DFT results

Sr6Ag3AlSn2 in C2, +1% uniaxial strain along [001] / DFT-HSE06 / density of states N(E) averaged over approximately EF ± 0.4 eV 0.524 states/eV per atom / E_strained − E_unstrained 0.523 meV/atom / longitudinal stress in uniaxial tension (+) or compression (−) 0.469 GPa
ScIrRhAl in I-4m2 / AM05 / density of states N(E) averaged over approximately EF ± 0.4 eV 0.231 states/eV per atom
Ca4SnP in P4/mmm / DFT (LDA) / density of states N(E) averaged over approximately EF ± 0.4 eV 0.397 states/eV per atom / largest normal-mode wavenumber at the simulation cell's Brillouin-zone center 223.9 cm^-1
HfScAu8Zn2 in P-1 / optPBE-vdW / density of states N(E) averaged over approximately EF ± 0.4 eV 0.360 states/eV per atom